DFT results

formula	symmetry	system	theory	result
rock salt thulium monobismuthide	-	(100) slab	r2SCAN	WF 4.0 eV
Ta3Nb2Ge4	P21/c	(110) surface	r2SCAN	surface formation energy 1.7 J m-2